When HfPd5 in #65 is calculated with HSE06, the frequency of the lowest Γ-point optical mode (negative values denote imaginary frequencies) is 105.0 1/cm.
When In3Ga2AsSb4 in R3m is calculated with r2SCAN, the frequency of the lowest Γ-point optical mode (negative values denote imaginary frequencies) is 28.00 1/cm, the lattice thermal conductivity (κ_xx + κ_yy + κ_zz)/3 at 300 K is 10.59 W m-1 K-1, the κ_ph(300 K) perpendicular to the c axis is 11.68 W m-1 K-1 and the κ_l,avg (300 K, no isotope scattering) is 10.66 W m-1 K-1.
We ran PET-MAD-S 1.6 (machine-learned potential) on FrK4Br5 in #71 and found that its frequency of the lowest Γ-point optical mode (negative values denote imaginary frequencies) is 23.80 1/cm.
When Ca2Rh3As in #166 is calculated with HSE12s, the frequency of the lowest Γ-point optical mode (negative values denote imaginary frequencies) is 97.13 1/cm.
When Be2ZnCdTe4 in Pm is calculated with PBEsol, the frequency of the lowest Γ-point optical mode (negative values denote imaginary frequencies) is 40.33 1/cm, the average high-frequency dielectric constant is 8.309 and the directionally averaged long-wavelength refractive index is 2.883.
When SnGeSi4 in P3m1 (-1.6% uniaxial strain along [0001]) is calculated with PET-MAD-S 1.6 (machine-learned potential), the frequency of the lowest Γ-point optical mode (negative values denote imaginary frequencies) is 38.26 1/cm.
We ran r2SCAN on PtNi3O6 in R3 (+3% biaxial strain in the (0001) plane, other dimensions held) and found that its frequency of the lowest Γ-point optical mode (negative values denote imaginary frequencies) is 161.7 1/cm.
When AsCl2Br in #1 (under 2 GPa) is calculated with LDA (remark: doubtful: it relaxed to a cell whose proportions differ from the given one's by over 8%), the frequency of the lowest Γ-point optical mode (negative values denote imaginary frequencies) is 79.30 1/cm.
We ran LDA on MgAuIn in F-43m and found that its frequency of the lowest Γ-point optical mode (negative values denote imaginary frequencies) is 134.8 1/cm.
When Ga5N3As2 in #160 ((10-10) plane strained biaxially by +2%) is calculated with PBEsol, the frequency of the lowest Γ-point optical mode (negative values denote imaginary frequencies) is 45.18 1/cm.
We ran HSEsol+SOC on Cs2GeP2 in Ibam (-3.6% biaxial strain in the (100) plane, other dimensions held) and found that its frequency of the lowest Γ-point optical mode (negative values denote imaginary frequencies) is 48.39 1/cm.
When InAl3Sb2As2 in #8 ((010) plane strained biaxially by +1.6%) is calculated with PBEsol, the frequency of the lowest Γ-point optical mode (negative values denote imaginary frequencies) is 37.76 1/cm.
When Sc4AsSb2Bi in #10 ((001) plane strained biaxially by -2.4%) is calculated with r2SCAN, the frequency of the lowest Γ-point optical mode (negative values denote imaginary frequencies) is 71.81 1/cm.
We ran PBEsol on Hf3NbC4 in #123 and found that its frequency of the lowest Γ-point optical mode (negative values denote imaginary frequencies) is 115.4 1/cm, its basal-plane resistivity due to electron-phonon scattering at 300 K is 21.55 μΩ cm, its c-axis ρ_e-ph at 300 K is 15.34 μΩ cm, its λ is 0.441 and its electron mean free path at 300 K is 8.557 nm.
When CrRh4 in #87 (+0.5% [100] uniaxial strain) is calculated with PBEsol, the frequency of the lowest Γ-point optical mode (negative values denote imaginary frequencies) is 163.2 1/cm.
When NaCaP in P-62m is calculated with PET-MAD-S 1.6+D3(BJ) (machine-learned potential), the frequency of the lowest Γ-point optical mode (negative values denote imaginary frequencies) is 139.6 1/cm.
We ran MACE-MPA-0 (machine-learned potential) on InGa2AlSb4 in #12 and found that its frequency of the lowest Γ-point optical mode (negative values denote imaginary frequencies) is 43.85 1/cm.
We ran PBEsol on TiWGeSi3 in P4mm and found that its frequency of the lowest Γ-point optical mode (negative values denote imaginary frequencies) is 172.0 1/cm, its basal-plane resistivity due to electron-phonon scattering at 300 K is 14.68 μΩ cm, its c-axis ρ_e-ph at 300 K is 22.15 μΩ cm, its λ is 0.313 and its electron mean free path at 300 K is 10.03 nm.
We ran HSE06 on L12 trinickel aluminide (+1% [001] uniaxial strain) and found that its frequency of the lowest Γ-point optical mode (negative values denote imaginary frequencies) is 212.6 1/cm.
When RhPt5 in #12 (+1.2% [100] uniaxial strain) is calculated with PBEsol, the frequency of the lowest Γ-point optical mode (negative values denote imaginary frequencies) is 86.10 1/cm.
When aluminium monoxycarbide in #115 is calculated with PET-OMAD-S (machine-learned potential), the frequency of the lowest Γ-point optical mode (negative values denote imaginary frequencies) is 308.3 1/cm.
We ran PET-OMat-S (machine-learned potential) on LiScAuTl in F-43m and found that its frequency of the lowest Γ-point optical mode (negative values denote imaginary frequencies) is 109.5 1/cm, its lattice thermal conductivity (κ_xx + κ_yy + κ_zz)/3 at 300 K is 2.536 W m-1 K-1 and its κ_l,avg (300 K, no isotope scattering) is 2.545 W m-1 K-1.
We ran PET-OMat-S (machine-learned potential) on Li2CaSe2 in #164 and found that its frequency of the lowest Γ-point optical mode (negative values denote imaginary frequencies) is 101.0 1/cm.
When Au2HgSiS2Se2 in #5 (in the Ag2HgSiS2Se2 lattice) is calculated with PET-OMat-S (machine-learned potential), the frequency of the lowest Γ-point optical mode (negative values denote imaginary frequencies) is 29.59 1/cm.